First-principles data

| formula | space group | system | method | remark | surface energy [J m⁻²] |
|---|---|---|---|---|---|
| Na2CO3 | P63/mmc | (10-10) surface | r²SCAN+rVV10 | perhaps lowered by a distortion | 0.55 |
| ScMoO₂ | C2/c | (101̄) face | r²SCAN+U+rVV10 | - | 1.14 |
| ThFe2SiC | Cmcm | (111) surface | r2SCAN | - | 2.09 |
| Fe₃Co₄Ge₂ | P3̄m1 | (101̄0) face | RPBE | - | 1.71 |